Ag2HgBr4 in I-42m, neutral Ar interstitial, 35-atom cell | DFT-HSE06 | calculated largest gap near EF 2.343 eV | calculated energy gap between occupied and unoccupied states 2.343 eV
CaLaPTe in R3m, neutral vacant La site (VLa), 28-atom supercell, referenced to the pure elements | DFT (LDA) (remark: doubtful) | formation energy E_f 7.22 eV
Ag2In2GaSn3 in C222 | AM05 | density of states within about 0.4 eV of the Fermi energy 0.374 states/eV per atom
TaAuAg in P4/nmm | vdW-DF3-opt2 (remark: doubtful: it includes the strain energy of another functional's geometry) | E_f -0.10 eV/atom